Relaxed structures from a DFT study of these cases:
- an N dangling bond (backed by two Si) with added F near the interface of Si3N4 on the polar faces of GaN
- an N dangling bond (backed by two Si) near the interface of Si3N4 on the polar faces of GaN

They can include metastable forms and reference structures, such as a clean host or a free molecule. Learned potentials proposed many of the starting structures, and made any amorphous part.

A periodic cell (Ga75H20N146Si50, charge +1), relaxed in HSE06:
291
Lattice="11.4786 0 0 -0.4415 11.4701 0 -0.2932 -0.2245 23.9293" pbc="T T T"
H 7.213 10.326 0.018
N 10.169 1.244 0.45
N 0.011 6.657 0.517
N 9.173 4.404 0.699
N 1.692 0.446 0.848
N 6.998 1.969 0.811
N 3.848 2.723 0.839
N 0.766 3.588 0.84
N 6.128 4.986 0.761
N 2.165 8.872 0.836
N 10.541 9.651 0.795
N 4.314 11.092 0.775
N 3.052 5.788 0.866
N 8.3 7.364 0.932
N 5.263 8.086 0.899
N 7.42 10.408 1.002
Ga 8.737 2.498 1.278
Ga 9.233 10.981 1.324
Ga 0.412 1.693 1.368
Ga 5.698 3.177 1.42
Ga 10.944 4.881 1.426
Ga 4.747 6.27 1.422
Ga 1.777 7.04 1.359
Ga 10.126 7.864 1.366
Ga 0.84 10.2 1.402
Ga 6.536 0.278 1.464
Ga 3.381 0.908 1.457
Ga 2.592 4.096 1.474
Ga 7.836 5.568 1.473
Ga 3.917 9.346 1.502
Ga 6.993 8.626 1.568
N 0.356 1.752 3.339
N 8.798 2.511 3.28
N 10.964 4.843 3.339
N 1.687 7.098 3.342
N 10.103 7.856 3.317
N 9.218 10.947 3.299
N 6.534 0.202 3.408
N 3.478 0.955 3.404
N 5.656 3.267 3.374
N 2.572 4.01 3.409
N 7.873 5.557 3.385
N 4.813 6.323 3.386
N 3.909 9.371 3.416
N 0.814 10.134 3.368
N 7.002 8.62 3.467
Ga 1.685 0.461 3.993
Ga 10.094 1.243 4
Ga 7.012 2.002 3.97
Ga 3.902 2.741 4.033
Ga 0.804 3.519 4.003
Ga 9.209 4.276 3.991
Ga 6.099 5.037 4.029
Ga 3.021 5.816 3.986
Ga -0.053 6.611 4.022
Ga 8.348 7.342 4.026
Ga 2.12 8.869 4.025
Ga 10.53 9.657 3.984
Ga 7.457 10.434 4.016
Ga 5.228 8.09 4.064
Ga 4.344 11.164 4.064
N 7.008 1.992 5.936
N 9.214 4.281 5.938
N 3.021 5.812 5.948
N 10.528 9.653 5.94
N 1.689 0.463 5.962
N 10.094 1.228 5.959
N 3.902 2.748 5.98
N 0.808 3.517 5.954
N 6.114 5.038 5.966
N -0.067 6.589 5.964
N 8.342 7.349 5.963
N 5.227 8.1 5.994
N 2.13 8.879 5.971
N 7.455 10.418 5.964
N 4.343 11.164 6.003
Ga 6.56 0.213 6.604
Ga 3.447 0.97 6.624
Ga 0.381 1.737 6.625
Ga 8.764 2.497 6.59
Ga 5.673 3.249 6.596
Ga 2.577 4.03 6.601
Ga 10.979 4.795 6.595
Ga 7.883 5.558 6.57
Ga 4.783 6.305 6.604
Ga 1.712 7.091 6.597
Ga 10.102 7.883 6.605
Ga 7.003 8.629 6.583
Ga 3.894 9.375 6.616
Ga 0.81 10.157 6.622
Ga 9.216 10.916 6.615
N 8.759 2.5 8.541
N 5.669 3.24 8.546
N 10.992 4.794 8.546
N 7.88 5.569 8.506
N 4.789 6.292 8.55
N 1.717 7.091 8.538
N 6.996 8.629 8.525
N 6.549 0.197 8.564
N 3.447 0.969 8.578
N 0.391 1.731 8.596
N 2.579 4.022 8.558
N 10.108 7.907 8.554
N 3.893 9.358 8.555
N 0.818 10.151 8.592
N 9.214 10.912 8.573
Ga 9.205 4.303 9.129
Ga -0.054 6.604 9.139
Ga 8.334 7.358 9.124
Ga 5.235 8.084 9.145
Ga 10.088 1.231 9.192
Ga 6.994 1.981 9.188
Ga 3.899 2.753 9.213
Ga 0.835 3.517 9.237
Ga 6.128 5.02 9.159
Ga 3.014 5.803 9.199
Ga 2.135 8.862 9.222
Ga 7.443 10.399 9.19
Ga 4.32 11.143 9.176
Ga 1.709 0.445 9.281
Ga 10.547 9.682 9.281
N 8.343 7.378 11.041
N 10.066 1.243 11.132
N 9.198 4.34 11.056
N 6.142 4.985 11.112
N 3.007 5.804 11.146
N -0.059 6.636 11.061
N 5.25 8.046 11.085
N 4.281 11.091 11.114
N 6.994 1.96 11.158
N 3.9 2.756 11.169
N 0.83 3.528 11.235
N 2.147 8.833 11.182
N 7.43 10.392 11.161
N 1.723 0.428 11.266
N 10.556 9.743 11.316
Ga 10.962 4.866 11.643
Ga 6.478 0.155 11.713
Ga 8.776 2.561 11.692
Ga 7.872 5.624 11.714
Ga 4.799 6.25 11.709
Ga 10.09 7.899 11.727
Ga 7 8.586 11.713
Ga 3.933 9.28 11.746
Ga 0.354 1.712 11.842
Ga 5.669 3.217 11.771
Ga 1.676 7.052 11.813
Ga 3.497 0.964 11.855
Ga 2.608 4.051 11.91
Ga 9.13 11 11.853
Ga 0.928 10.106 12.001
H 3.784 1.124 13.45
H 0.211 1.507 13.386
N 6.099 -0.009 13.547
N 8.952 2.939 13.547
N 10.796 5.194 13.58
N 8.086 5.771 13.635
N 5.016 6.09 13.609
N 9.994 7.817 13.628
N 6.986 8.273 13.611
N 1.399 7.124 13.741
N 4.059 8.669 13.749
N 2.959 4.255 13.789
N 9.02 -0.01 13.935
N 5.577 3.123 13.872
H -0.013 4.531 13.994
N 1.558 9.807 13.967
H 6.547 3.367 14.097
Si 9.155 4.563 14.065
H 4.266 9.605 14.126
Si -0.224 6.83 14.245
Si 8.405 7.408 14.154
Si 5.496 7.597 14.199
H 0.448 2.635 14.436
Si 4.557 4.633 14.354
Si 2.383 8.333 14.476
H 9.309 10.96 14.482
Si 5.588 1.323 14.568
Si 6.953 11.173 14.614
Si 8.83 1.702 14.705
N 0.553 3.375 15.136
Si 2.18 3.879 15.246
N 7.249 1.366 15.277
Si 0.883 10.576 15.263
N 1.507 0.783 15.524
N 9.202 4.305 15.731
N 10.66 10.611 15.715
N 4.656 0.452 15.91
N 10.092 1.809 15.911
N 3.364 2.725 15.853
N 5.703 7.637 15.917
N 8.485 7.851 15.876
N 6.593 10.172 15.928
N -0.402 6.764 15.999
Si 10.609 3.429 16.139
N 4.7 4.822 16.09
N 2.811 8.041 16.172
Si -0.11 0.778 16.295
Si 3.016 1.162 16.284
H 9.054 5.097 16.336
N 1.954 5.226 16.368
Si 7.046 8.589 16.433
Si 9.826 7.576 16.909
Si 4.382 7.924 16.902
N 1.286 10.014 16.9
Si 5.284 10.866 16.916
Si 4.527 3.334 16.983
H 6.402 2.045 17.053
Si 0.49 5.698 17.083
Si 3.438 5.389 17.19
Si -0.357 10.178 17.331
N 4.258 9.574 17.533
N 11.052 4.175 17.588
Si 2.528 9.173 17.582
N 5.683 2.346 17.717
N 2.583 1.351 17.931
H 6.801 6.096 17.908
N -0.141 0.294 18.025
N 10.342 8.874 18.017
N 9.419 6.444 18.126
N 4.036 6.698 18.106
N 7.109 8.784 18.147
N 6.873 0.124 18.18
N 3.494 4.012 18.209
H 2.039 0.613 18.35
H 8.778 2.041 18.547
N 0.615 6.66 18.515
Si 7.956 5.984 18.812
Si 2.688 2.725 18.938
Si 7.402 10.367 18.876
Si 10.045 3.81 19.019
Si 5.909 1.277 19.148
N 9.617 2.146 19.112
N 8.354 4.411 19.331
Si 10.627 6.351 19.328
N 2.076 8.856 19.315
Si 10.386 0.658 19.45
N 9.023 10.623 19.542
Si 6.56 8.154 19.709
Si 10.215 9.299 19.71
Si 4.281 6.305 19.825
Si 1.543 7.28 19.818
N 4.998 -0.077 19.955
N 1.345 3.042 19.989
N 3.856 2.285 20.094
N 10.914 4.858 20.07
N 5.44 4.927 20.178
N 7.687 6.976 20.221
N 2.526 5.96 20.342
N 4.96 7.918 20.264
N 6.674 9.771 20.32
N 6.403 2.474 20.364
Si 7.126 4.014 20.442
N 2.164 0.323 20.524
N 10.317 7.624 20.51
Si 1.121 4.666 20.627
Si 1.746 10.063 20.605
Si 4.904 3.377 20.749
N 0.011 9.914 20.663
Si 3.8 0.738 20.798
Si 4.825 9.748 20.802
N 11.012 0.956 21.148
Si 1.157 1.613 21.067
H -0.345 10.746 21.147
N 0.156 7.298 21.18
Si 8.762 7.361 21.526
N 3.175 9.863 21.671
Si 7.316 10.12 21.907
N 8.395 0.3 22.15
N 7.356 4.281 22.174
N 0.761 4.886 22.331
N 8.333 8.795 22.263
N 4.512 3.641 22.402
N 9.486 5.992 22.387
N 5.573 10.147 22.401
H 7.591 0.834 22.496
N 4.092 0.939 22.473
Si 9.83 1.269 22.528
N 1.689 2.336 22.544
N 10.134 3.046 22.535
H 5.508 6.118 22.561
Si -0.275 6.219 22.645
Si 8.943 4.354 22.866
Si 5.781 4.718 22.945
Si 4.086 10.83 22.961
Si 3.441 2.408 23.052
Si 0.392 3.383 23.056
H 1.94 8.686 23.749
H 10.191 9.408 23.705
H 5.005 7.914 23.812
H 7.951 7.263 23.853

A periodic cell (Ga75H20N146Si50, charge -1), relaxed in HSE06:
291
Lattice="11.4786 0 0 -0.4415 11.4701 0 -0.2932 -0.2245 23.9293" pbc="T T T"
H 7.265 10.268 0.034
N 10.151 1.225 0.453
N 0.007 6.65 0.504
N 9.169 4.405 0.687
N 6.985 1.967 0.827
N 3.829 2.711 0.836
N 6.116 4.98 0.753
N 2.156 8.86 0.832
N 10.527 9.64 0.792
N 4.288 11.088 0.771
N 1.674 0.429 0.884
N 0.744 3.55 0.86
N 3.043 5.775 0.896
N 8.29 7.356 0.938
N 5.254 8.079 0.901
N 7.406 10.4 1.022
Ga 8.736 2.497 1.244
Ga 1.754 7.027 1.338
Ga 10.123 7.839 1.335
Ga 9.22 10.972 1.319
Ga 6.516 0.267 1.436
Ga 0.385 1.674 1.372
Ga 5.679 3.175 1.402
Ga 10.941 4.888 1.395
Ga 7.831 5.56 1.449
Ga 4.743 6.26 1.409
Ga 0.827 10.179 1.399
Ga 3.367 0.901 1.453
Ga 2.566 4.077 1.46
Ga 3.907 9.339 1.491
Ga 6.989 8.612 1.568
N 8.791 2.504 3.272
N 10.958 4.837 3.328
N 1.679 7.091 3.341
N 10.096 7.847 3.309
N 9.211 10.937 3.304
N 6.524 0.193 3.399
N 3.469 0.947 3.408
N 0.344 1.739 3.352
N 5.644 3.262 3.369
N 2.561 3.998 3.408
N 7.864 5.548 3.376
N 4.808 6.317 3.385
N 3.901 9.364 3.413
N 0.805 10.12 3.373
N 6.992 8.612 3.473
Ga 7.004 1.996 3.947
Ga 1.675 0.45 3.984
Ga 10.081 1.236 3.995
Ga 3.893 2.734 4.026
Ga 0.791 3.512 3.991
Ga 9.204 4.269 3.973
Ga 6.094 5.029 4.018
Ga 3.013 5.807 3.966
Ga -0.062 6.603 4.009
Ga 8.344 7.332 4.012
Ga 2.113 8.857 4.019
Ga 10.519 9.644 3.977
Ga 7.447 10.428 4.006
Ga 5.22 8.082 4.058
Ga 4.337 11.157 4.055
N 7.001 1.986 5.927
N 9.209 4.275 5.93
N 3.016 5.805 5.94
N 10.521 9.646 5.939
N 1.683 0.456 5.962
N 10.085 1.222 5.961
N 3.896 2.742 5.979
N 0.802 3.512 5.951
N 6.109 5.032 5.962
N -0.072 6.582 5.96
N 8.338 7.343 5.957
N 5.221 8.094 5.994
N 2.126 8.873 5.97
N 7.448 10.413 5.961
N 4.338 11.157 6
Ga 6.555 0.209 6.598
Ga 3.441 0.964 6.62
Ga 0.375 1.732 6.619
Ga 8.756 2.494 6.582
Ga 5.669 3.243 6.589
Ga 2.571 4.025 6.594
Ga 10.973 4.789 6.588
Ga 7.879 5.552 6.562
Ga 4.777 6.298 6.598
Ga 1.707 7.083 6.591
Ga 10.098 7.876 6.601
Ga 6.999 8.623 6.576
Ga 3.889 9.369 6.613
Ga 0.803 10.149 6.618
Ga 9.21 10.909 6.612
N 8.755 2.498 8.536
N 5.665 3.237 8.541
N 10.989 4.791 8.541
N 7.878 5.565 8.5
N 4.787 6.288 8.546
N 1.715 7.087 8.534
N 6.996 8.627 8.521
N 6.547 0.194 8.561
N 3.445 0.964 8.575
N 0.386 1.728 8.592
N 2.575 4.019 8.554
N 10.107 7.903 8.551
N 3.891 9.355 8.553
N 0.813 10.144 8.589
N 9.212 10.907 8.573
Ga 9.203 4.301 9.129
Ga -0.056 6.6 9.141
Ga 8.333 7.353 9.124
Ga 5.235 8.081 9.145
Ga 10.084 1.227 9.192
Ga 6.99 1.979 9.188
Ga 3.896 2.75 9.214
Ga 0.832 3.514 9.239
Ga 6.127 5.016 9.16
Ga 3.012 5.8 9.2
Ga 2.132 8.857 9.223
Ga 7.441 10.396 9.194
Ga 4.318 11.139 9.179
Ga 1.704 0.44 9.277
Ga 10.544 9.677 9.289
N 8.347 7.374 11.037
N 10.062 1.242 11.13
N 9.201 4.341 11.052
N 6.145 4.981 11.11
N 3.007 5.804 11.144
N -0.058 6.634 11.059
N 5.253 8.045 11.08
N 4.283 11.089 11.114
N 6.994 1.961 11.154
N 3.898 2.755 11.166
N 0.831 3.528 11.233
N 2.149 8.83 11.178
N 7.43 10.393 11.163
N 1.716 0.422 11.251
N 10.554 9.739 11.32
Ga 6.477 0.158 11.725
Ga 8.775 2.565 11.696
Ga 10.963 4.867 11.658
Ga 7.875 5.623 11.726
Ga 4.801 6.25 11.711
Ga 10.092 7.893 11.745
Ga 7.007 8.582 11.717
Ga 0.354 1.709 11.841
Ga 5.667 3.214 11.78
Ga 1.675 7.051 11.824
Ga 3.935 9.277 11.754
Ga 3.486 0.959 11.86
Ga 2.609 4.052 11.924
Ga 9.129 11.001 11.872
Ga 0.933 10.102 12.013
H 3.711 1.1 13.437
H 0.214 1.505 13.381
N 8.953 2.949 13.543
N 6.116 0.018 13.559
N 10.803 5.196 13.587
N 8.094 5.771 13.638
N 5.027 6.096 13.602
N 10.001 7.812 13.638
N 7.002 8.271 13.605
N 1.4 7.132 13.741
N 4.069 8.675 13.738
N 2.96 4.278 13.792
N 9.038 -0.005 13.933
N 5.585 3.126 13.87
H -0.01 4.531 14.012
N 1.576 9.814 13.952
H 6.555 3.381 14.086
Si 9.165 4.568 14.082
H 4.272 9.606 14.129
Si 8.416 7.408 14.183
Si 5.51 7.603 14.2
Si -0.217 6.832 14.283
Si 4.559 4.644 14.361
H 0.473 2.645 14.456
Si 2.391 8.335 14.484
H 9.335 10.974 14.487
Si 5.627 1.341 14.606
Si 6.974 11.179 14.627
Si 8.856 1.716 14.71
N 0.566 3.398 15.138
N 7.281 1.375 15.289
Si 2.186 3.914 15.27
Si 0.913 10.599 15.252
N 1.536 0.807 15.499
N 9.214 4.308 15.742
N 10.692 10.641 15.677
N 3.382 2.745 15.836
N 4.672 0.474 15.909
N 10.124 1.828 15.889
N 5.714 7.654 15.902
N 8.492 7.828 15.896
N 6.614 10.175 15.931
N -0.394 6.766 16.019
N 4.706 4.837 16.083
Si 10.632 3.45 16.165
N 2.823 8.043 16.163
Si -0.082 0.797 16.282
Si 3.026 1.191 16.287
H 9.05 5.09 16.361
N 1.951 5.251 16.391
Si 7.063 8.584 16.453
Si 4.396 7.932 16.895
N 1.314 10.036 16.882
Si 5.292 10.87 16.924
Si 4.535 3.35 16.985
Si 9.835 7.551 16.97
H 6.427 2.068 17.084
Si 3.443 5.407 17.2
Si 0.482 5.725 17.162
Si -0.339 10.194 17.304
N 4.264 9.581 17.505
N 11.081 4.19 17.601
Si 2.532 9.172 17.594
N 5.686 2.363 17.72
H 6.917 6.093 17.831
N 2.564 1.398 17.919
N -0.125 0.317 17.995
N 10.342 8.916 17.958
N 4.094 6.704 18.087
N 6.833 0.128 18.183
N 3.507 4.02 18.198
N 9.507 6.437 18.202
N 7.096 8.785 18.159
H 2.026 0.655 18.339
H 8.738 2.124 18.637
N 0.657 6.689 18.564
Si 8.007 6.011 18.824
Si 7.373 10.379 18.888
Si 2.675 2.763 18.954
Si 10.048 3.896 19.029
N 9.647 2.205 19.08
Si 5.868 1.284 19.162
N 8.345 4.412 19.324
N 2.13 8.854 19.306
Si 10.37 0.697 19.404
N 8.982 10.697 19.486
Si 10.715 6.558 19.616
Si 6.521 8.13 19.714
Si 10.106 9.312 19.656
Si 4.328 6.273 19.816
Si 1.663 7.227 19.859
N 4.966 -0.1 19.952
N 1.367 3.093 20.029
N 3.884 2.256 20.055
N 10.905 4.896 20.099
N 5.456 4.881 20.176
N 2.688 5.888 20.29
N 7.462 6.834 20.266
N 9.775 7.848 20.342
N 4.914 7.935 20.255
N 6.652 9.758 20.323
N 6.416 2.46 20.377
Si 7.11 4.039 20.419
N 2.133 0.327 20.497
N -0.019 9.89 20.58
Si 1.699 10.052 20.558
Si 1.113 4.791 20.68
Si 3.765 0.718 20.783
Si 4.912 3.346 20.754
Si 4.771 9.721 20.793
Si 1.135 1.633 21.041
N 10.989 0.959 21.123
N 0.499 6.942 21.121
H -0.368 10.695 21.108
Si 8.631 7.388 21.489
N 3.115 9.861 21.669
Si 7.231 10.083 21.931
N 8.364 0.265 22.16
N 7.345 4.279 22.175
H 7.559 0.833 22.44
N 4.499 3.616 22.405
N 0.761 4.805 22.403
N 9.492 6.013 22.353
N 8.103 8.712 22.396
N 5.504 10.143 22.398
N 4.059 0.93 22.463
Si 9.802 1.25 22.488
N 10.1 3.017 22.548
N 1.659 2.272 22.566
H 5.467 6.106 22.557
Si -0.225 6.206 22.551
Si 8.945 4.383 22.833
Si 5.772 4.708 22.923
Si 4.026 10.816 22.941
Si 3.408 2.392 23.041
Si 0.362 3.321 23.064
H 1.927 8.674 23.744
H 10.184 9.4 23.701
H 5.011 7.914 23.813
H 7.936 7.315 23.86

A periodic cell (FGa75H20N146Si50), relaxed in r2SCAN:
292
Lattice="11.4786 0 0 -0.4415 11.4701 0 -0.2932 -0.2245 23.9293" pbc="T T T"
H 7.201 10.241 0.019
N 10.132 1.179 0.474
N 9.117 4.341 0.738
N 4.263 11.055 0.741
N 1.646 0.379 0.849
N 6.949 1.928 0.806
N 3.811 2.699 0.835
N 6.09 4.959 0.775
N 10.487 9.568 0.843
N 0.699 3.491 0.935
N 2.978 5.738 0.903
N -0.124 6.508 0.871
N 5.203 8.044 0.896
N 2.101 8.79 0.878
N 8.244 7.323 0.985
N 7.371 10.36 1.008
Ga 8.693 2.438 1.274
Ga 9.189 10.924 1.331
Ga 6.484 0.233 1.44
Ga 3.338 0.872 1.431
Ga 0.364 1.606 1.409
Ga 5.658 3.144 1.417
Ga 4.687 6.226 1.421
Ga 0.792 10.134 1.411
Ga 2.535 4.037 1.502
Ga 7.794 5.523 1.504
Ga 1.715 6.978 1.466
Ga 10.041 7.819 1.508
Ga 3.858 9.311 1.479
Ga 10.86 4.751 1.57
Ga 6.931 8.581 1.574
N 8.757 2.468 3.293
N 9.178 10.906 3.315
N 6.494 0.165 3.397
N 3.441 0.92 3.393
N 0.322 1.694 3.378
N 5.62 3.234 3.377
N 2.532 3.965 3.441
N 7.836 5.518 3.42
N 4.771 6.288 3.394
N 1.65 7.054 3.425
N 10.049 7.826 3.427
N 3.866 9.34 3.406
N 0.774 10.091 3.387
N 10.916 4.769 3.459
N 6.954 8.585 3.478
Ga 1.658 0.415 4.005
Ga 10.052 1.202 4.016
Ga 6.973 1.962 3.967
Ga 3.871 2.699 4.038
Ga 9.152 4.222 4.043
Ga 6.057 5.002 4.037
Ga 2.991 5.769 4.016
Ga 2.086 8.838 4.045
Ga 10.493 9.635 4.022
Ga 7.415 10.4 4.015
Ga 0.774 3.457 4.051
Ga -0.098 6.562 4.074
Ga 8.289 7.308 4.067
Ga 5.18 8.059 4.064
Ga 4.307 11.13 4.053
N 6.98 1.969 5.937
N 1.668 0.438 5.974
N 10.067 1.206 5.976
N 3.88 2.721 5.987
N 0.788 3.484 5.994
N 9.178 4.252 5.98
N 6.084 5.015 5.975
N 2.998 5.782 5.972
N -0.094 6.561 6.009
N 8.306 7.327 5.995
N 5.195 8.079 5.997
N 2.105 8.86 5.989
N 10.504 9.638 5.97
N 7.426 10.399 5.966
N 4.316 11.143 5.997
Ga 6.531 0.193 6.602
Ga 3.425 0.948 6.631
Ga 0.358 1.706 6.644
Ga 8.733 2.468 6.608
Ga 5.649 3.225 6.601
Ga 2.558 4.001 6.62
Ga 10.954 4.764 6.616
Ga 7.849 5.535 6.588
Ga 4.759 6.285 6.612
Ga 1.691 7.069 6.609
Ga 10.075 7.865 6.619
Ga 6.97 8.615 6.588
Ga 3.87 9.359 6.619
Ga 0.788 10.138 6.64
Ga 9.187 10.899 6.626
N 7.864 5.561 8.516
N 1.71 7.085 8.544
N 6.983 8.629 8.526
N 6.532 0.194 8.56
N 3.433 0.963 8.582
N 0.378 1.72 8.611
N 8.745 2.49 8.553
N 5.654 3.233 8.55
N 2.568 4.012 8.572
N 10.981 4.782 8.562
N 4.779 6.286 8.553
N 10.098 7.903 8.562
N 3.881 9.356 8.554
N 0.807 10.147 8.604
N 9.2 10.909 8.579
Ga 9.191 4.298 9.134
Ga -0.062 6.598 9.137
Ga 8.322 7.352 9.117
Ga 5.223 8.081 9.139
Ga 10.076 1.225 9.205
Ga 6.98 1.976 9.193
Ga 3.888 2.745 9.224
Ga 6.116 5.014 9.165
Ga 3.005 5.797 9.201
Ga 2.125 8.857 9.223
Ga 7.43 10.401 9.187
Ga 4.306 11.141 9.178
Ga 1.698 0.441 9.295
Ga 0.825 3.507 9.251
Ga 10.534 9.682 9.285
N 8.351 7.385 11.024
N 10.066 1.257 11.139
N 9.197 4.354 11.052
N 6.143 4.994 11.111
N 3.012 5.81 11.141
N -0.05 6.643 11.052
N 5.253 8.059 11.069
N 7.431 10.414 11.149
N 4.275 11.106 11.11
N 6.994 1.971 11.156
N 3.897 2.762 11.173
N 0.833 3.534 11.243
N 2.15 8.843 11.172
N 1.718 0.44 11.274
N 10.555 9.758 11.307
Ga 10.965 4.875 11.64
Ga 6.474 0.169 11.707
Ga 8.775 2.578 11.692
Ga 7.872 5.638 11.714
Ga 4.801 6.268 11.697
Ga 10.1 7.909 11.705
Ga 7.012 8.604 11.676
Ga 3.938 9.296 11.735
Ga 5.669 3.228 11.771
Ga 1.687 7.062 11.804
Ga 3.491 0.974 11.87
Ga 0.351 1.723 11.861
Ga 2.611 4.063 11.921
Ga 9.13 11.014 11.862
Ga 0.931 10.114 11.999
H 3.782 1.143 13.449
H 0.207 1.544 13.398
N 6.102 0.018 13.539
N 8.965 2.981 13.536
N 10.813 5.22 13.563
N 8.104 5.811 13.627
N 5.04 6.141 13.588
N 10.03 7.848 13.597
N 7.03 8.325 13.559
N 1.432 7.154 13.726
N 4.091 8.717 13.713
N 5.596 3.16 13.84
N 2.98 4.309 13.782
N 9.045 0.027 13.908
N 1.588 9.848 13.931
H 0.004 4.558 13.988
H 6.57 3.399 14.062
Si 9.169 4.602 14.066
Si 8.44 7.457 14.126
H 4.296 9.658 14.089
Si -0.194 6.857 14.225
Si 5.545 7.653 14.155
Si 4.59 4.68 14.335
H 0.483 2.702 14.446
Si 2.417 8.372 14.449
H 9.332 10.994 14.464
Si 5.593 1.36 14.56
Si 6.979 11.218 14.583
Si 8.849 1.746 14.692
N 0.58 3.443 15.148
N 7.266 1.411 15.246
Si 0.912 10.648 15.213
Si 2.215 3.939 15.255
N 1.524 0.854 15.486
N 9.22 4.343 15.731
N 10.693 10.657 15.675
N 3.394 2.759 15.819
N 5.782 7.719 15.848
N 8.536 7.914 15.83
N 4.674 0.501 15.91
N 10.11 1.849 15.892
N 6.659 10.237 15.909
N -0.375 6.774 15.961
N 4.76 4.838 16.055
N 2.877 8.103 16.137
Si 10.626 3.467 16.152
Si -0.091 0.821 16.276
Si 3.008 1.225 16.3
H 9.063 5.133 16.342
N 2.017 5.288 16.385
Si 7.117 8.655 16.41
Si 4.471 7.991 16.837
N 1.348 10.102 16.838
Si 9.861 7.604 16.877
Si 5.348 10.935 16.892
H 6.458 2.1 17.033
Si 4.561 3.354 16.956
Si 0.51 5.712 17.065
Si 3.535 5.439 17.197
Si -0.304 10.216 17.294
Si 2.612 9.28 17.495
N 4.34 9.639 17.475
N 11.076 4.199 17.602
N 5.731 2.388 17.694
H 6.832 6.14 17.82
N 2.529 1.481 17.935
N -0.109 0.334 17.995
N 4.308 6.742 17.992
N 10.407 8.906 17.952
N 9.421 6.463 18.067
N 7.199 8.853 18.121
N 6.944 0.188 18.153
N 3.551 4.036 18.17
H 1.995 0.737 18.36
N 0.594 6.687 18.466
H 8.791 2.07 18.584
Si 7.95 6.012 18.764
Si 7.482 10.439 18.854
Si 2.627 2.867 18.966
Si 10.008 3.878 19.014
Si 5.971 1.317 19.117
N 9.648 2.187 19.123
N 8.302 4.409 19.243
N 2.163 8.923 19.188
Si 10.591 6.504 19.34
Si 10.425 0.687 19.44
Si 1.824 7.257 19.464
N 9.085 10.657 19.511
Si 4.58 6.431 19.725
Si 6.665 8.243 19.69
Si 10.225 9.267 19.674
N 2.932 6.062 19.847
N 5 0.009 19.9
N 1.251 3.163 20.048
N 3.754 2.393 20.149
N 10.74 4.985 20.104
N 5.538 4.959 20.155
N 7.606 6.931 20.213
N 5.065 8.041 20.208
N 6.727 9.872 20.288
N 6.372 2.5 20.353
Si 7.123 4.042 20.412
N 10.077 7.726 20.396
N 2.159 0.366 20.503
Si 1.777 10.084 20.53
N 0.074 9.864 20.599
Si 4.885 3.443 20.727
Si 4.86 9.816 20.745
Si 3.79 0.811 20.76
Si 0.808 4.736 20.816
N 1.834 6.183 20.88
Si 1.14 1.653 21.075
N 11.017 0.945 21.155
H -0.29 10.634 21.171
Si 8.759 7.394 21.489
N 3.196 9.89 21.592
Si 7.303 10.138 21.909
N 8.372 0.314 22.136
N 7.339 4.255 22.174
N 8.253 8.79 22.29
N 4.493 3.686 22.395
N 5.563 10.195 22.367
H 7.566 0.865 22.453
N 4.073 0.963 22.453
Si 9.806 1.233 22.517
N 0.476 4.869 22.533
N 9.403 6.026 22.512
N 1.643 2.361 22.578
N 10.062 2.985 22.573
H 5.539 6.134 22.585
F 0.172 7.596 22.623
Si 8.899 4.337 22.893
Si 4.059 10.838 22.914
Si 3.414 2.434 23.036
Si 5.782 4.722 22.952
Si -0.446 6.199 23.068
Si 0.293 3.319 23.154
H 4.957 7.864 23.806
H 1.826 8.536 23.787
H 10.132 9.278 23.752
H 7.958 7.207 23.899
